According to HSE06+D3, GeSe2 (I41/acd) has an atomic volume of 25.9 A^3/atom.

According to r2SCAN+rVV10, scandium antimonide (F-43m) has a total magnetic moment per atom of 0.00 μ_B/atom.

According to r²SCAN, Pt2Pd2Ca2P3 (I-4m2) has a density ρ of 8.02 g/cm³, a decomposition energy ΔE_d (compound minus competing phases) of -13 meV/atom, a cohesive energy of 4.83 eV/atom and a DOS at E_F of 0.34 per eV per atom.

According to r²SCAN, In3Cu2Pt3 (Cmcm) has an atomic volume of 16.7 A^3/atom.

According to r²SCAN, the (1 3 1) surface plane of NiSmH3 (Cmcm) has a work function Φ of 3.12 eV.

At the r2SCAN+rVV10 level, InCdRbSe3 (C2/c) shows a density ρ of 4.84 g/cm³, a decomposition energy ΔE_d (compound minus competing phases) of -6 meV/atom and a cohesive energy of 3.14 eV/atom.

At the r²SCAN level, Mg4GeTe5 (R-3m) (carriers: holes, per-atom: 0.1) shows a r2SCAN superconducting transition temperature at a doping of 0.1 holes per atom of 0.4 K, a superconducting T_c from an anisotropic r2SCAN calculation at a hole concentration of 0.1 per atom of 0.5 K, a r2SCAN λ_ep at a hole doping of 0.1 h⁺/atom of 0.41 and an Allen–Dynes log-average phonon frequency (0.1 holes/atom, r2SCAN) of 10.0 meV.

According to r2SCAN+rVV10, Ca2Na2N (R-3m) has a density ρ of 1.63 g/cm³, a decomposition energy ΔE_d (compound minus competing phases) of 14 meV/atom, a cohesive energy of 2.84 eV/atom and a DOS at E_F of 0.34 per eV per atom.

At the r2SCAN+D4 level, GeClF (Pnma) shows an atomic volume of 20.9 A^3/atom.

According to HSE, 2H delafossite copper aluminum oxide has a formation enthalpy of -2.19 eV/atom.

According to r²SCAN, the (1 1 1) surface plane of NiMnAs (Pnma) has an E_surf of 1.05 J m-2.

According to GGA-PBEsol, BaNa2O (I4/mmm) has a ρ(300 K) for 8 nm × 8 nm wire of 24.8 μΩ-cm.